With r2SCAN meta-GGA, we obtain for W on Ga's site with added H near the interface of amorphous Al2O3 on β-Ga2O3(-201) (2.3 Å into the β-Ga2O3 from interface 1) (remark: one site in one model; shallow levels aren't counted; the passivant doesn't stay bonded at the defect; its depth differs with its charge) a stable charge with the Fermi level at the VBM of β-Ga2O3 of 4 e and an equilibrium charge state for E_F at E_C of β-Ga2O3 of 2 e.